Calculated properties

Ru2SrRbO8 [C2/m] by r2SCAN meta-GGA -> plasma energy 0.51 eV, v_F,rms 0.65 ×10⁵ m/s, ρ·λ 135 ×10⁻¹⁶ Ω m², smallest intraband plasma frequency 0.41 eV, largest principal plasma frequency 0.59 eV, ρ × λ (best axis) 119 ×10⁻¹⁶ Ω m²
ZnZrGe [I4/mmm] by r2SCAN meta-GGA -> plasma energy 4.13 eV, v_F,rms 5.56 ×10⁵ m/s, ρ·λ 17.7 ×10⁻¹⁶ Ω m², smallest intraband plasma frequency 3.11 eV, largest principal plasma frequency 4.56 eV, ρ × λ (best axis) 15.0 ×10⁻¹⁶ Ω m²
GaPd2Sb [P21/c] by r2SCAN meta-GGA -> plasma energy 3.75 eV, v_F,rms 5.79 ×10⁵ m/s, ρ·λ 21.4 ×10⁻¹⁶ Ω m², smallest intraband plasma frequency 3.07 eV, largest principal plasma frequency 4.23 eV, ρ × λ (best axis) 16.6 ×10⁻¹⁶ Ω m²
RuTiAs [Ima2] by r2SCAN meta-GGA -> plasma energy 1.61 eV, v_F,rms 1.72 ×10⁵ m/s, ρ·λ 37.5 ×10⁻¹⁶ Ω m², smallest intraband plasma frequency 1.22 eV, largest principal plasma frequency 2.15 eV, ρ × λ (best axis) 21.2 ×10⁻¹⁶ Ω m²
NpAuN [P4/nmm] by r2SCAN meta-GGA -> plasma energy 2.24 eV, v_F,rms 2.77 ×10⁵ m/s, ρ·λ 36.5 ×10⁻¹⁶ Ω m², smallest intraband plasma frequency 0.85 eV, largest principal plasma frequency 2.67 eV, ρ × λ (best axis) 25.7 ×10⁻¹⁶ Ω m²
Y5Ni2Pd [I4/mcm] by r2SCAN meta-GGA -> plasma energy 2.06 eV, v_F,rms 2.08 ×10⁵ m/s, ρ·λ 26.1 ×10⁻¹⁶ Ω m², smallest intraband plasma frequency 2.05 eV, largest principal plasma frequency 2.08 eV, ρ × λ (best axis) 26.1 ×10⁻¹⁶ Ω m²
Y3PdCd3Ge2 [P-62m] by r2SCAN meta-GGA -> plasma energy 2.61 eV, v_F,rms 4.66 ×10⁵ m/s, ρ·λ 36.0 ×10⁻¹⁶ Ω m², smallest intraband plasma frequency 2.07 eV, largest principal plasma frequency 3.44 eV, ρ × λ (best axis) 21.8 ×10⁻¹⁶ Ω m²
USc3K4S8 [R-3m] by r2SCAN meta-GGA -> plasma energy 0.44 eV, v_F,rms 1.59 ×10⁵ m/s, ρ·λ 427 ×10⁻¹⁶ Ω m², smallest intraband plasma frequency 0.27 eV, largest principal plasma frequency 0.50 eV, ρ × λ (best axis) 328 ×10⁻¹⁶ Ω m²